Task: estimate the RPBE result for the (001) surface of Co (Fm-3m) (3.5 Å film).
Answer: magnetization M 1.86 μB per atom

Q: What does DFT-r2SCAN give for the (110) surface of H4FeO2Cl2 (C2/m) (17.3 Å film) (remark: doubtful: the cell isn't fully relaxed)?
A: The magnetization M is 0.44 μB per atom.

Q: What does PBE+D3(BJ) give for a two-dimensional (2D) nanosheet of monoclinic TiVS4 (P2/m) (1 monolayer)?
A: The magnetization M is 0.09 μB per atom.

Q: What does DFT-PBEsol give for a (001) surface slab of manganese sulfide (MnS) (about 12 Å thick, with iron in place of the outermost manganese)?
A: The magnetization M is 1.85 μB per atom.

Task: estimate the DFT-PBE result for a (010)-oriented surface of orthorhombic Fe3Ni2 (Fmmm) (3.8 Å thick layer).
Answer: magnetization M 2.00 μB per atom

Q: What does DFT-PBE give for orthorhombic Fe3PtPdNi (Amm2)?
A: The magnetization M is 1.65 μB per atom.

Task: estimate the DFT-PBEsol result for trigonal TiMo3C2N2 (P3m1).
Answer: magnetization M 0.06 μB per atom

Q: What does DFT (LDA) give for Li6VBr8 (Fm-3m)?
A: The magnetization M is 0.20 μB per atom.

Task: estimate the DFT-r2SCAN result for GdScSi2 (Amm2).
Answer: magnetization M 1.86 μB per atom

Q: What does r2SCAN+rVV10 give for orthorhombic Ti2NbVO8 (C222)?
A: The magnetization M is 0.17 μB per atom.

Q: What does DFT-PBE give for a (101)-oriented surface of CuAl2-type chromium diantimonide (8.6 Å thick layer)?
A: The magnetization M is 0.79 μB per atom.

In experiments on Fe2B (I4/mcm), the saturation moment per atom is 1.27 μB (extrapolated to 0 K).
Q: What does DFT-r2SCAN give for tetragonal diiron boride (Fe2B) (I4/mcm)?
A: The magnetization M is 1.48 μB per atom.

Task: estimate the DFT-PBE result for rhombohedral NiAlO3 (R-3).
Answer: magnetization M 0.20 μB per atom

Task: estimate the DFT-r2SCAN result for rhombohedral dysprosium aluminate (DyAlO3) (R-3c).
Answer: magnetization M 1.00 μB per atom

Task: estimate the DFT (LDA) result for a (001)-oriented surface of orthorhombic Co3Cu2 (Immm) (6.1 Å thick layer).
Answer: magnetization M 1.02 μB per atom

Q: What does DFT-PBE give for a (110)-oriented surface of orthorhombic MnCoPd2 (Pmmm) (4.4 Å thick layer)?
A: The magnetization M is 1.67 μB per atom.

Task: estimate the DFT-PBEsol result for a (111) surface slab of nickel (Ni) (thickness ≈ 12 Å).
Answer: magnetization M 0.68 μB per atom

Task: estimate the HSE03 result for rutile manganese(II) fluoride (remark: not the ground state).
Answer: magnetization M 1.67 μB per atom

Q: What does DFT-PBE give for the (001) surface of EuS (Fm-3m) (5.7 Å film)?
A: The magnetization M is 3.49 μB per atom.

Task: estimate the DFT-PBE result for the (010) surface of CrTaO4 (Cmmm) (9.8 Å film).
Answer: magnetization M 0.50 μB per atom

Task: estimate the DFT-PBEsol result for a (100)-oriented surface of rutile vanadium dioxide (P4_2/mnm) (11.5 Å thick layer).
Answer: magnetization M 0.33 μB per atom

Task: estimate the WC result for a (11-20)-oriented surface of hexagonal manganese antimonide (MnSb) (P6_3/mmc) (8.0 Å thick layer).
Answer: magnetization M 1.59 μB per atom

Q: What does AM05 give for the (010) surface of Fe3CoPdNi (Amm2) (3.6 Å film)?
A: The magnetization M is 1.93 μB per atom.

Q: What does WC give for TiCrN2 (P4/mmm)?
A: The magnetization M is 0.62 μB per atom.